Calculated properties

Compound; Symmetry; Case; Functional; Remark; Surface energy [J/m2]
monoclinic MoO2; P2_1/c; (11-1) surface; DFT (r2SCAN); -; 1.73
cubic Ga2HgO4; Fd-3m; (100) surface; DFT (r2SCAN); -; 0.83
ScPtZn; Cmcm; (010) surface; DFT (r2SCAN); -; 1.44
hexagonal Be3Ni2Zr; P6/mmm; (11-20) surface; r²SCAN+rVV10; -; 2.73
monoclinic Sn2ZrSe4; C2/m; (20-1) surface; r²SCAN+rVV10; -; 0.16
orthorhombic Cs2Te2S; Pnma; (221) surface; r²SCAN+rVV10; perhaps lowered by a distortion; 0.31
MgPdAs; I4/mmm; (112) surface; DFT-PBEsol; -; 0.87
orthorhombic BeB7As7Te; Pmm2; (001) surface; DFT (r2SCAN); may be polar; 0.80